compound & symmetry & system & method & result \\
\hline
Na3PtAu2Sn3 & P-62m & (10-10) surface, slab: large & the study of adsorption in HSE06 (starting from r2SCAN's structures) & DFT-HSE06 adsorption energy of atomic hydrogen -0.08 eV; E_ads of CH3 (HSE06) 0.77 eV; HSE06 adsorption energy of H relative to that of CH3 -0.84 eV \\
Zr3In(001) surface & #51 & - & the study of adsorption in HSE06 (starting from r2SCAN's structures) & DFT-HSE06 adsorption energy of atomic hydrogen -0.28 eV \\
Zn3MoN4(100) surface & #62 & - & the study of adsorption in HSE06 (starting from r2SCAN's structures) & DFT-HSE06 adsorption energy of atomic hydrogen 0.13 eV \\
Sc6HfNb5O24(2-11) surface & #2 & - & the study of adsorption in HSE06 (starting from r2SCAN's structures) & DFT-HSE06 adsorption energy of atomic hydrogen -3.01 eV \\